Simulation summary

KGa11O17 (P63/mmc) / DFT (r2SCAN) / area-weighted mean surface energy from the Wulff construction 1.22 J m-2 / area fraction of the dominant facet family in the Wulff shape 41 % / flatness of the Wulff polyhedron 1.04 / elongation of the Wulff shape 1 / equilibrium crystal shape (ECS) sphericity Ψ 0.93 / formation energy at a particle size of 5 nm -1.971 eV per atom
tetragonal Li2MgSiC2 (I-42d) / DFT (r2SCAN) / enthalpy of formation 0.0 eV per atom
monoclinic Pb18Ti5TeO36 (Cm) / r²SCAN+rVV10 / calculated E_gap 1.1 eV
FePtAl2 (P4/mmm) / DFT (r2SCAN) / volume 13 Å3/atom